[HSE06 ΔSCF on r2SCAN+rVV10 geometries] pristine AlN(10-10), Al atom (in C4H10AlO; bonded to O and C, and to 2 N of the surface) of reacted AlMe2(OiPr) (split into C4H10AlO (on Al and N) and CH3 (on Al)), coverage 0.59 × 10¹⁴ cm⁻² (remark: its lab check passed, but had no case like this; other products may be lower): Al 2p3/2 BE shift from the substrate signal = 1.47 eV